First-principles data

WMnIr6 (space group P4/mmm, #123) by r²SCAN => real part of the dielectric function at 633 nm 11, imaginary part of the dielectric function at 633 nm 45
ScPt6Sb (space group P4/mmm, #123) by r²SCAN => real part of the dielectric function at 633 nm 16, imaginary part of the dielectric function at 633 nm 30
Y3Pt7Au2 (space group R-3m) by r²SCAN => real part of the dielectric function at 633 nm -0.76, imaginary part of the dielectric function at 633 nm 21
Ce6Mg23P (space group Fm-3m, #225) by r²SCAN => real part of the dielectric function at 633 nm -8.1, imaginary part of the dielectric function at 633 nm 16
Ba2EuO4 (space group I4/mmm) by r²SCAN => real part of the dielectric function at 633 nm 6.7, imaginary part of the dielectric function at 633 nm 2.0
LaPtAuSn2 (space group P21/m, #11) by r²SCAN => real part of the dielectric function at 633 nm 1.3, imaginary part of the dielectric function at 633 nm 17
MnCo (space group Imma, #74) by r²SCAN => real part of the dielectric function at 633 nm 3.8, imaginary part of the dielectric function at 633 nm 16
BaAg2Sn2 (space group P4/nmm, #129) by r²SCAN => real part of the dielectric function at 633 nm -4.8, imaginary part of the dielectric function at 633 nm 7.9
CaNiIn4 (space group Cmcm, #63) by r²SCAN => real part of the dielectric function at 633 nm -11, imaginary part of the dielectric function at 633 nm 23
SrIrO3 (space group R-3c, #167) by r²SCAN => real part of the dielectric function at 633 nm 5.7, imaginary part of the dielectric function at 633 nm 8.8
Sc4HfN4 (space group R-3m, #166) by r²SCAN => real part of the dielectric function at 633 nm -4.0, imaginary part of the dielectric function at 633 nm 3.6
Sr2ScAu4Ga3 (space group P-4m2, #115) by r²SCAN => real part of the dielectric function at 633 nm -9.8, imaginary part of the dielectric function at 633 nm 16
Ba2Pt6AlP (space group R-3m) by r²SCAN => real part of the dielectric function at 633 nm 6.7, imaginary part of the dielectric function at 633 nm 16
La4YTe5 (space group I4/mmm, #139) by r2SCAN+rVV10 => real part of the dielectric function at 633 nm 0.05, imaginary part of the dielectric function at 633 nm 3.6
ScMg14Ag (space group P4/mmm, #123) by r²SCAN => real part of the dielectric function at 633 nm -27, imaginary part of the dielectric function at 633 nm 17
Ni6Sn2Si (space group P-62m, #189) by r²SCAN => real part of the dielectric function at 633 nm -4.5, imaginary part of the dielectric function at 633 nm 23